DFT results

Crystal & Symmetry & System & Functional & Result \\
\hline
rhombohedral Y$_{3}$Mg$_{2}$TiS$_{8}$ (0001) surface & R$\bar{3}$m & terminated by a half layer of Ti over Mg & DFT (r2SCAN) & magnetization integrated within the sphere around each topmost Ti atom 0.90 μ_B \\
L21 Rh$_{2}$MnAl (110) surface & - & terminated by Rh$_{2}$MnAl over Rh$_{2}$MnAl & DFT (r2SCAN) & magnetization integrated within the sphere around each topmost Mn atom 4.06 μ_B \\
hexagonal Cs$_{3}$Cr$_{2}$Br$_{9}$ (10$\bar{1}$0) surface & P6$_{3}$/mmc & terminated by a half layer of Cs over Br & r2SCAN+U+rVV10 & magnetization integrated within the sphere around each topmost Cr atom 2.86 μ_B \\
B19 TiPt & Pmma & (101) surface, ending in Ti over Pt & DFT (r2SCAN) & magnetization integrated within the sphere around each topmost Ti atom 1.09 μ_B \\
MgFeF4 & Cmmm & (010) surface, ending in F over MgFeF2 & r2SCAN+U & magnetization integrated within the sphere around each topmost Fe atom 3.38 μ_B \\
trigonal InAlVF$_{6}$ (11$\bar{2}$0) surface & P312 & terminated by F over F and F & r2SCAN+U & magnetization integrated within the sphere around each topmost V atom 2.18 μ_B \\
monoclinic BaCr(PO$_{4}$)$_{2}$ (100) surface & C2/m & terminated by O over O & DFT (r2SCAN) & magnetization integrated within the sphere around each topmost Cr atom 1.75 μ_B \\
KCr4O8 & I4/m & (110) surface, ending in half a plane of K over O & DFT (r2SCAN) & magnetization integrated within the sphere around each topmost Cr atom 1.70 μ_B \\
SrGd2O4 & Pnma & (001) surface, ending in O over O and Sr & DFT (r2SCAN) & magnetization integrated within the sphere around each topmost Gd atom 6.81 μ_B \\
orthorhombic KNa$_{2}$FeO$_{3}$ (001) surface & Pnma & terminated by 2 Na over O & r2SCAN+U & magnetization integrated within the sphere around each topmost Fe atom 3.62 μ_B \\
tetragonal Mn$_{3}$Al$_{5}$ (101) surface & I4/mmm & terminated by a half layer of Al over Al and Mn & DFT (r2SCAN) & magnetization integrated within the sphere around each topmost Mn atom 3.79 μ_B \\
low-temperature orthorhombic lanthanum cuprate (001) surface & - & terminated by a half layer of O over O & DFT (r2SCAN) & magnetization integrated within the sphere around each topmost Cu atom 0.48 μ_B \\
cubic iron(II,III) oxide (110) surface & - & terminated by a half layer of FeO$_{2}$ over Fe$_{2}$O$_{2}$ & DFT (r2SCAN) & magnetization integrated within the sphere around each topmost Fe atom 3.32 μ_B \\
ThCr2Si2-type SrCo2P2 & I4/mmm & (101) surface, ending in half a plane of Sr over Co & DFT (r2SCAN) & magnetization integrated within the sphere around each topmost Co atom 1.14 μ_B \\
YbPO4 & I41/amd & (101) surface, ending in Yb over 2 O & DFT (r2SCAN) & magnetization integrated within the sphere around each topmost Yb atom 0.88 μ_B \\
tetragonal Mn$_{5}$Sn$_{7}$ (110) surface & I4mm & terminated by a half layer of Sn over Sn & DFT (r2SCAN) & magnetization integrated within the sphere around each topmost Mn atom 3.90 μ_B \\